Simulation summary

GaAlSb2 in P-4m2 (+2.4% biaxial strain in the (001) plane, other dimensions held) was studied in DFT-PBEsol, where its energy relative to the unstrained cell equals 10.88 meV/atom and its mean in-plane stress, positive in tension equals 2.609 GPa.

zinc-blende CdS in F-43m (+2% biaxial strain in the (111) plane) was studied in DFT (LDA), where its energy relative to the unstrained cell equals 6.282 meV/atom and its mean in-plane stress, positive in tension equals 2.046 GPa.

ordered Ge₀.₅Si₀.₅C in R3m ((112̄0) in-plane biaxial strain of -1.2%) was studied in SevenNet-l3i5 (machine-learned potential), where its energy relative to the unstrained cell equals 3.633 meV/atom and its mean in-plane stress, positive in tension equals -4.105 GPa.

Within rigid-ion Morse (force field), Li₂CaGeO₄ in I4̄2m ((001) in-plane biaxial strain of +4.5%) is found to have an energy relative to the unstrained cell of 25.37 meV/atom and a mean in-plane stress, positive in tension of 7.638 GPa.

AgAlS2 in P3m1 (+0.75% uniaxial strain along [0001]) was studied in DFT (r2SCAN), where its energy relative to the unstrained cell equals 0.514 meV/atom and its uniaxial stress, positive in tension equals 1.239 GPa.

Within GFN1-xTB (tight binding), zinc-blende Si₀.₅Ge₀.₅ ((001) in-plane biaxial strain of +0.5%) is found to have an energy relative to the unstrained cell of 0.424 meV/atom and a mean in-plane stress, positive in tension of 0.572 GPa.

InGaAlP₃ in P3m1 (+0.8% axial strain in the [0001] direction) was studied in PET-OMAD-S+D3(BJ) (machine-learned potential), where its energy relative to the unstrained cell equals 0.580 meV/atom and its uniaxial stress, positive in tension equals 1.066 GPa.

Ga₂AlBN₄ in P4̄2m ((001) in-plane biaxial strain of +2.25%) was studied in PET-OMat-S+D3(BJ) (machine-learned potential), where its energy relative to the unstrained cell equals 10.33 meV/atom and its mean in-plane stress, positive in tension equals 7.409 GPa.

Within GFN1-xTB (tight binding), graphite (C) in P63/mmc (-1% biaxial strain in the (0001) plane) is found to have an energy relative to the unstrained cell of 8.266 meV/atom and a mean in-plane stress, positive in tension of -15.86 GPa.

Within MACE-MPA-0+D3(BJ) (machine-learned potential), Zn2STe in R3m (+2.25% biaxial strain in the (0001) plane) is found to have an energy relative to the unstrained cell of 7.977 meV/atom and a mean in-plane stress, positive in tension of 2.344 GPa.

MgGeN2 in P3m1 (-3% biaxial strain in the (0001) plane) was studied in PET-OMAD-S (machine-learned potential), where its energy relative to the unstrained cell equals 23.27 meV/atom and its mean in-plane stress, positive in tension equals -10.95 GPa.

Within PET-OMAD-S (machine-learned potential), 3R-CuAlO₂ ((0001)-plane biaxial strain: +1%, cell clamped out of plane) is found to have an energy relative to the unstrained cell of 2.224 meV/atom and a mean in-plane stress, positive in tension of 3.534 GPa.

rock-salt ScN in Fm-3m (+2% uniaxial strain along [001]) was studied in DFT (r2SCAN), where its energy relative to the unstrained cell equals 4.833 meV/atom and its uniaxial stress, positive in tension equals 6.568 GPa.

rutile GeO₂ ((001)-plane biaxial strain: +3%, cell clamped out of plane) was studied in DFT-PBEsol, where its energy relative to the unstrained cell equals 20.62 meV/atom and its mean in-plane stress, positive in tension equals 10.92 GPa.

TiSiC2 in R3m (+1.5% biaxial strain in the (0001) plane, other dimensions held) was studied in DFT-PBE, where its energy relative to the unstrained cell equals 6.963 meV/atom and its mean in-plane stress, positive in tension equals 6.165 GPa.

w-AlN ((0001) in-plane biaxial strain of -0.5%) was studied in PBE+D4, where its energy relative to the unstrained cell equals 0.812 meV/atom and its mean in-plane stress, positive in tension equals -2.368 GPa.

α-Ti in P63/mmc (+1.5% biaxial strain in the (0001) plane) was studied in PET-OMat-S (machine-learned potential), where its energy relative to the unstrained cell equals 5.605 meV/atom and its mean in-plane stress, positive in tension equals 3.241 GPa.

Within rev-vdW-DF2, Ge₅Si in P3m1 ((112̄0) in-plane biaxial strain of +0.75%) is found to have an energy relative to the unstrained cell of 1.106 meV/atom and a mean in-plane stress, positive in tension of 1.029 GPa.

Within GFN1-xTB (tight binding), Pt in Fm-3m (+3.6% shear strain between [110] and [001]) is found to have an energy relative to the unstrained cell of -2.311 meV/atom and a shear stress of -0.774 GPa.

Within GFN1-xTB (tight binding), zinc-blende AlAs in F-43m (+1.5% uniaxial strain along [001]) is found to have an energy relative to the unstrained cell of 0.730 meV/atom and a uniaxial stress, positive in tension of 0.749 GPa.

Within PET-OMat-S (machine-learned potential), MgZnO2 in P3m1 (+1% biaxial strain in the (0001) plane) is found to have an energy relative to the unstrained cell of 1.433 meV/atom and a mean in-plane stress, positive in tension of 1.864 GPa.

Within DFT (LDA), ScInAlN₃ in P3m1 (+3% [0001] uniaxial strain, lateral dimensions fixed) is found to have an energy relative to the unstrained cell of 12.58 meV/atom and a uniaxial stress, positive in tension of 13.22 GPa.

rock-salt BaS ((111) in-plane biaxial strain of +1.5%) was studied in PET-OMat-S+D3(BJ) (machine-learned potential), where its energy relative to the unstrained cell equals 3.034 meV/atom and its mean in-plane stress, positive in tension equals 0.980 GPa.

Within RPBE, zinc-blende InP in F-43m (+1.5% biaxial strain in the (001) plane) is found to have an energy relative to the unstrained cell of 2.828 meV/atom and a mean in-plane stress, positive in tension of 1.150 GPa.

Within PET-MAD-S 1.6 (machine-learned potential), ordered Ga₀.₅Al₀.₅N in R3̄m (+1.6% axial strain in the [0001] direction) is found to have an energy relative to the unstrained cell of 4.099 meV/atom and a uniaxial stress, positive in tension of 9.398 GPa.

rutile SnO₂ in P4₂/mnm ((001) in-plane biaxial strain of -1%) was studied in PBEsol+D3, where its energy relative to the unstrained cell equals 2.092 meV/atom and its mean in-plane stress, positive in tension equals -2.692 GPa.

LiScS2 in R-3m (+2.25% uniaxial strain along [1-100], other dimensions held) was studied in PET-MAD-S 1.6 (machine-learned potential), where its energy relative to the unstrained cell equals 3.691 meV/atom and its uniaxial stress, positive in tension equals 2.879 GPa.

cubic BAs ((111) in-plane biaxial strain of -0.8%) was studied in PET-OMat-S (machine-learned potential), where its energy relative to the unstrained cell equals 2.005 meV/atom and its mean in-plane stress, positive in tension equals -2.863 GPa.

Within DFT-PBEsol, Ti₂InC MAX phase ((0001)-plane biaxial strain: +2%, cell clamped out of plane) (remark: doubtful) is found to have an energy relative to the unstrained cell of 13.17 meV/atom.

OsAl2 in I4/mmm (+1% biaxial strain in the (110) plane) was studied in DFT (LDA), where its energy relative to the unstrained cell equals 3.780 meV/atom and its mean in-plane stress, positive in tension equals 4.410 GPa.

D022 TiAl3 in I4/mmm (+1.6% uniaxial strain along [001], other dimensions held) was studied in PET-MAD-S 1.6 (machine-learned potential), where its energy relative to the unstrained cell equals 2.440 meV/atom and its uniaxial stress, positive in tension equals 3.136 GPa.

zinc-blende GaAs in F4̄3m ((001)-plane biaxial strain: -4.5%, cell clamped out of plane) was studied in PBE+D4, where its energy relative to the unstrained cell equals 51.26 meV/atom and its mean in-plane stress, positive in tension equals -8.874 GPa.